First-principles data

Within DFT-PBEsol, Ti4CrMoPt2 (space group P4/mmm) is found to have a heat of formation of -0.6 eV/atom. Within DFT-r2SCAN, Fe5PtNi2 (space group I4/mmm, tetragonal) is found to have a heat of formation of -0.1 eV/atom.